DFT results

Task: estimate the r2SCAN meta-GGA result for Ru solute atom at the [001] symmetric tilt Σ5 (210) grain boundary in face-centred cubic Rh (substituting for Rh 3.6 Å from the boundary plane, one solute atom per 0.81 nm²) (remark: this method missed its lab check).
Answer: segregation energy from a substitutional site in bulk Rh (negative if bound) 0.02 eV